First-principles data

Ru(0001), with a full layer of H in fcc hollows, surface Ru atom (bonded to 3 H and 9 Ru, and to P of the adsorbate; 0.3 Å above the adsorbate-free surface's top heavy atom) beside intact adsorbed PH3, coverage 0.99 per nm² / PBEsol ΔSCF on r2SCAN+rVV10 geometries (remark: its lab check passed, but had no case like this) / Ru 3d5/2 BE (vs. EF, one-point calibration to experiment) 279.96 eV / XPS chemical shift of Ru 3d5/2 from the substrate component -0.03 eV